Computed values

Task: estimate the r2SCAN result for Bi₂TiO₅ in Pnma.
Answer: density 7.41 g/cm³

Task: estimate the r2SCAN result for Y6VO12 in R-3.
Answer: density 5.17 g/cm³

Task: estimate the r2SCAN result for AgScS₂ in R3̄m.
Answer: density 3.92 g/cm³

Task: estimate the r2SCAN+rVV10 result for C₁₂H₁₂ClCuN₄O₄S₄ in P1̄.
Answer: density 1.88 g/cm³